First-principles data

Within PBEsol, rhombohedral YSc2InN4 in R3m, rhombohedral (under -2.4% of biaxial strain in the (0001) plane) is found to have an a-axis lattice constant of 3.203 angstrom and a c-axis lattice parameter of 32.00 angstrom.
Within r2SCAN, hexagonal Si5C in P-6m2, hexagonal is found to have an a-axis lattice constant of 3.576 angstrom and a c-axis lattice parameter of 18.07 angstrom.
A Be substitutional on Ga (Be_Ga) (site 4 of 6) in trigonal Ga6PAs5 in P3m1, trigonal (1 in 18) was studied in PBEsol, where its a-axis lattice constant equals 3.955 angstrom, its c-axis lattice parameter equals 19.36 angstrom, its avg. dopant–NN distance (4 neighbors) equals 2.259 angstrom and its per-atom volume change ΔV/V0 equals -1.613 %.
Within PBE, an Ag substitutional on Zn (Ag_Zn) in trigonal NiZnSn2 in P-3m1, trigonal (under -2% of biaxial strain in the (0001) plane, 11.1% Ag) is found to have an a-axis lattice constant of 4.156 angstrom, a c-axis lattice parameter of 5.187 angstrom, an avg. dopant–NN distance (8 neighbors) of 2.814 angstrom and a per-atom volume change ΔV/V0 of 0.922 %.
trigonal GeBi2Sb2Te7 in P3m1, trigonal was studied in rVV10, where its a-axis lattice constant equals 4.418 angstrom and its c-axis lattice parameter equals 24.10 angstrom.
Within PBE, rhombohedral ordered AlP0.8As0.2 in R3m, rhombohedral is found to have an a-axis lattice constant of 3.929 angstrom and a c-axis lattice parameter of 48.10 angstrom.
Within PBEsol, ZrTiN2 in C2/m is found to have an a-axis lattice constant of 5.382 angstrom, a b lattice parameter of 9.342 angstrom, a c-axis lattice parameter of 5.368 angstrom, a calculated density of 6.532 g/cm^3, an average distance from each atom to its closest neighbor of 2.145 angstrom and a β (conventional cell) of 109.2 °.
Within PBEsol, Co in Fm-3m is found to have an a-axis lattice constant of 3.460 angstrom, a calculated density of 9.454 g/cm^3, an average distance from each atom to its closest neighbor of 2.446 angstrom and a smallest interatomic separation of 2.446 angstrom. When Co (Fm-3m) is measured, a = 3.55 Å (fcc, 298 K) and the density is 8.8 g/cm³ (fcc, 298 K).
triclinic ordered Sb2Se1.5Te1.5 in P-1, triclinic was studied in PBE+D3(BJ), where its a-axis lattice constant equals 4.138 angstrom, its b lattice parameter equals 7.129 angstrom and its c-axis lattice parameter equals 10.22 angstrom.
monoclinic calcium orthogermanate in P21/c, monoclinic was studied in PBEsol, where its a-axis lattice constant equals 5.835 angstrom, its b lattice parameter equals 8.270 angstrom and its c-axis lattice parameter equals 9.213 angstrom.
Within PBEsol, Si substituting for Ga in InGaZnO4 in R3m (1 in 4) is found to have an a-axis lattice constant of 3.314 angstrom, a c-axis lattice parameter of 25.62 angstrom, an avg. dopant–NN distance (5 neighbors) of 1.764 angstrom and a per-atom volume change ΔV/V0 of -0.365 %.
LuAlO3 in R32 was studied in LDA, where its a-axis lattice constant equals 5.215 angstrom, its c-axis lattice parameter equals 13.64 angstrom, its calculated density equals 7.750 g/cm^3, its average distance from each atom to its closest neighbor equals 1.978 angstrom and its avg. distance from Lu to its 6 NNs equals 2.196 angstrom. When LuAlO3 (perovskite, Pnma) is measured, the density is 8.3 g/cm³ (single crystal, Ce-activated).
Within PBEsol, a Cu substitutional on Cd (Cu_Cd) in perovskite cesium cadmium fluoride (1 in 8) is found to have an a-axis lattice constant of 4.426 angstrom, an avg. dopant–NN distance (6 neighbors) of 2.096 angstrom and a per-atom volume change ΔV/V0 of -2.435 %.
N substituting for O in tetragonal LaVO4 in I41/amd (12.5% N) was studied in r2SCAN, where its a-axis lattice constant equals 7.511 angstrom, its c-axis lattice parameter equals 6.576 angstrom, its mean separation between the doped site and its nearest neighbour (NN) equals 1.785 angstrom and its per-atom volume change ΔV/V0 equals 1.711 %.
A (11-20) film of NiSe (about 10 Å thick) was studied in PBEsol, where its a-axis lattice constant equals 3.288 angstrom, its b lattice parameter equals 6.086 angstrom, its average distance from each atom to its closest neighbor equals 2.318 angstrom and its out-of-plane distance between the outermost atoms equals 8.431 angstrom.
Within LDA, Cd substituting for Li (site 2 of 3) in layered Li2MnO3 in C2/m (1 in 12) is found to have an a-axis lattice constant of 4.892 angstrom, a b lattice parameter of 8.468 angstrom, a c-axis lattice parameter of 5.069 angstrom, an avg. dopant–NN distance (6 neighbors) of 2.172 angstrom and a per-atom volume change ΔV/V0 of 5.501 %.
A P substitutional on N (P_N) in tetragonal Zr2N in P42/mnm, tetragonal (1 in 8) was studied in PBEsol, where its a-axis lattice constant equals 5.434 angstrom, its c-axis lattice parameter equals 3.331 angstrom, its avg. dopant–NN distance (6 neighbors) equals 2.446 angstrom and its per-atom volume change ΔV/V0 equals 4.164 %.
Within PBE+D3(BJ), rhombohedral BiSbI6 in R3, rhombohedral is found to have an a-axis lattice constant of 7.460 angstrom, a c-axis lattice parameter of 20.56 angstrom, a calculated density of 5.492 g/cm^3, an average distance from each atom to its closest neighbor of 3.041 angstrom and an average interlayer distance d of 6.853 angstrom.
A N substitutional on O (N_O) (site 3 of 3) in orthorhombic tantala in Cmmm, orthorhombic (1 in 20) was studied in LDA, where its a-axis lattice constant equals 3.814 angstrom, its b lattice parameter equals 13.02 angstrom, its c-axis lattice parameter equals 3.855 angstrom, its avg. dopant–NN distance (2 neighbors) equals 1.926 angstrom and its per-atom volume change ΔV/V0 equals 0.552 %.
Within PBEsol, monoclinic MoGeSi in C2/m, monoclinic is found to have an a-axis lattice constant of 8.632 angstrom, a b lattice parameter of 3.245 angstrom, a c-axis lattice parameter of 6.506 angstrom, a calculated density of 7.736 g/cm^3, an average distance from each atom to its closest neighbor of 2.604 angstrom and a β (conventional cell) of 112.1 °.
Within PBE, an O substitutional on N (O_N) (site 6 of 8) in monoclinic ordered Ge1.5Si1.5N4 in Pm, monoclinic (1 in 16) is found to have an a-axis lattice constant of 7.956 angstrom, a b lattice parameter of 3.031 angstrom, a c-axis lattice parameter of 7.960 angstrom, an avg. dopant–NN distance (3 neighbors) of 1.871 angstrom and a per-atom volume change ΔV/V0 of 1.475 %.
Cu substituting for Mg in MgZnO2 in P-6m2 (1 in 8) was studied in PBEsol, where its a-axis lattice constant equals 3.487 angstrom, its c-axis lattice parameter equals 4.250 angstrom, its avg. dopant–NN distance (5 neighbors) equals 2.056 angstrom and its per-atom volume change ΔV/V0 equals -0.067 %.
Within PBEsol, V2CP MAX phase in P63/mmc, hexagonal is found to have an a-axis lattice constant of 3.034 angstrom and a c-axis lattice parameter of 10.81 angstrom. When it is measured, a = 3.07, c = 10.91 Å (MAX phase).
Within PBE, a F substitutional on O (F_O) (site 5 of 7) in triclinic tin(IV) pyrophosphate in P-1, triclinic (1 in 28) is found to have an a-axis lattice constant of 5.206 angstrom, a b lattice parameter of 6.936 angstrom, a c-axis lattice parameter of 8.657 angstrom, a mean separation between the doped site and its nearest neighbour (NN) of 1.560 angstrom and a per-atom volume change ΔV/V0 of 2.813 %.